Computed values

[r2SCAN+U+rVV10] RbVMoCl6 (P312, No. 149): formation enthalpy = -1.63 eV per atom